DFT results

At the r²SCAN level, Ba2Y2O5 (space group C2/m) shows a density ρ of 5.653 g/cm3, an average nearest-neighbor distance of 2.348 Å, a lattice parameter a of 12.36 Å, a b-axis length of 4.299 Å, a c of 7.084 Å and a cell angle beta (conventional cell) of 123.8 °. At the AM05 level, NiAs-type NbS (space group P63/mmc) (+3% biaxial strain in the (10-10) plane) shows a density of states within about 0.2 eV of the Fermi energy of 0.669 states/eV per atom, an average Fermi velocity of 5.150 10⁵ m/s, an energy relative to the unstrained structure of 26.17 meV per atom and an average of the two in-plane principal stresses (tension taken as positive) of 9.161 GPa. At the PBEsol level, RhIn2 (space group No. 123) shows a density of states within about 0.2 eV of the Fermi energy of 0.486 states/eV per atom, an average Fermi velocity of 7.191 10⁵ m/s, a G_VRH of 48.16 GPa, a Hill-averaged Young's modulus of 126.1 GPa, an elastic stiffness coefficient c11 of 192.7 GPa and an elastic stiffness coefficient c12 of 38.69 GPa. At the HSE06 level, MgY2Rh2 (space group Immm) (remark: without LO-TO splitting) shows a top zone-centre optical mode of 321 cm-1.